## tetragonal NVW in P4/nmm, #129, lattice parameters set to ZrWN values
DFT (PBEsol) results
computed band gap E<sub>g</sub>: 0.00 eV

## zincblende AlAs
rSCAN results
formation energy per atom: -0.65 eV atom⁻¹
measured: formation enthalpy -0.585 eV/atom

## rhombohedral Al<sub>10</sub>MoNb in R-3, #148, -3% [0001] uniaxial strain
PW91 results
computed band gap E<sub>g</sub>: 0.00 eV

## tetragonal CuFeInMo in P4mm, #99
PET-OMat-S (machine-learned potential) results
remark: without LO-TO splitting
maximum zone-center phonon frequency (no LO-TO splitting): 256 cm-1

## TaMnMoP3 in R3, on the lattice of TaWMoP3
AM05 results
total magnetic moment per atom: 0.31 μ_B/atom

## elpasolite Cs2NaBiF6 in Fm-3m
DFT (PBE) results
computed minimum direct band gap: 5.165 eV

## monoclinic GeNi<sub>2</sub>Pd<sub>2</sub>Si<sub>3</sub> in Pm, #6, +1.5% equibiaxial strain in (010)
DFT-LDA results
DOS near E<sub>F</sub> (about ±0.2 eV): 0.271 states/eV per atom
elastic strain energy: 3.102 meV per atom
⟨σ<sub>∥</sub>⟩ (tension positive): 1.845 GPa

## monoclinic Al<sub>4</sub>AsP<sub>3</sub> in Cm, #8
PBE+D3 results
remark: doubtful: it includes the strain energy of another functional's geometry
formation energy per atom: -0.60 eV atom⁻¹

## orthorhombic O<sub>9</sub>Pb<sub>3</sub>Ti<sub>2</sub>Zr in Pmm2, #25, +2% equibiaxial strain in (001)
HSEsol results
computed minimum direct band gap: 3.517 eV

## monoclinic HfO<sub>4</sub>Sn in P2<sub>1</sub>/c, #14
SevenNet-0 (machine-learned potential) results
total-energy difference E − E_P-4m2: -80.08 meV per atom

## trigonal Hf<sub>2</sub>NbO<sub>6</sub> in P-3m1, #164
MACE-MPA-0 (machine-learned potential) results
elastic tensor component C<sub>44</sub>: 166.7 GPa
isotropic Poisson ratio (VRH): 0.334
isotropic aggregate V<sub>P</sub>: 6.603 km/s
transverse elastic wave velocity in the polycrystal: 3.293 km/s
θ<sub>D</sub> from the mean sound velocity: 497.7 K

## 1T-ZrSe2 in P-3m1
optB88-vdW results
total-energy difference E − E_P21/c: -88.74 meV per atom

## monoclinic Ga<sub>8</sub>ScTaTi<sub>4</sub> in C2/m, #12, -1% [001] uniaxial strain
PET-MAD-S 1.6 (machine-learned potential) results
elastic strain energy: 0.768 meV per atom
stress along the uniaxial loading direction (positive for tension): -1.508 GPa

## trigonal S<sub>2</sub>SeSn<sub>2</sub>Te in P3m1, #156, under +2.25% shear between [11-20] and [1-100]
PBE+D3(BJ) results
mean NN distance: 2.683 angstrom
distance from tellurium to the closest atom in its first coordination shell: 2.919 angstrom
largest Te–ligand distance in the first coordination shell: 2.926 angstrom

## Li7TaO6 in R3, +1.5% uniaxial strain along [1-100], other dimensions held
DFT (PBEsol) results
remark: doubtful
electron effective mass m*: 2.34 m0

## rutile NbO<sub>2</sub>, under 8 GPa
r2SCAN meta-GGA results
cell parameter a: 4.901 angstrom
c: 2.855 angstrom
crystallographic density D<sub>x</sub>: 6.048 g cm⁻³
mean NN distance: 1.981 angstrom
distance from niobium to the closest atom in its first coordination shell: 1.981 angstrom
largest Nb–ligand distance in the first coordination shell: 2.060 angstrom
measured: NbO2 (rutile type, P42/mnm) at ambient pressure: density 5.9 g/cm³; NbO2 (rutile, P42/mnm) at ambient pressure: a = 4.846, c = 3.031 Å (high-temperature form)

## Zn3Hg3Se2Te4 in P3m1
Stillinger-Weber (force field) results
V/N: 28.7 A^3/atom

## hexagonal AlC in P6<sub>3</sub>/mmc, #194
r2SCAN meta-GGA results
remark: without LO-TO splitting
maximum zone-center phonon frequency (no LO-TO splitting): 668 cm-1

## molybdenum rhenium sulfide (Mo₃ReS₈) in #44, -1% biaxial strain parallel to (010)
vdW-DF2 results
DOS near E<sub>F</sub> (about ±0.4 eV): 0.254 states/eV per atom

## hexagonal CNb in P-6m2, #187
PET-OMat-S (machine-learned potential) results
formation energy per atom: -0.14 eV atom⁻¹
measured: CNb (NaCl type, Fm-3m): formation enthalpy -0.729 eV/atom (298 K)

## tetragonal Ba<sub>2</sub>O<sub>6</sub>PbZr in P4/mmm, #123
MACE-MPA-0 (machine-learned potential) results
formation energy per atom: -2.60 eV atom⁻¹

## trigonal AsClTi in P3m1, #156, +1% equibiaxial strain in (0001)
TASK results
computed minimum direct band gap: 1.304 eV

## Ni4FePt3 in I4/mmm
DFT (PBE) results
total magnetic moment per atom: 0.84 μ_B/atom

## CoIrNiAl in Pmmm
DFT (PBEsol) results
DOS near E<sub>F</sub> (about ±0.2 eV): 1.219 states/eV per atom
average electron speed at the Fermi level: 2.538 10⁵ m/s
spin polarization ratio near the Fermi energy: -26.43 %
largest single-site spin moment (m<sub>max</sub>): 1.052 μB
Drude plasma energy ħω_p averaged over directions: 4.861 eV
(ρλ)_avg over directions: 6.957 10⁻¹⁶ Ω m²